Simulation summary

r²SCAN run on YBi₂Cu₂O₄Se₂ in I4/mmm finished: mean Y Bader volume = 12.0 Å^3, mean Bi Bader volume = 20.4 Å^3, mean Cu Bader volume = 12.9 Å^3, mean O Bader volume = 13.4 Å^3, mean Se Bader volume = 26.7 Å^3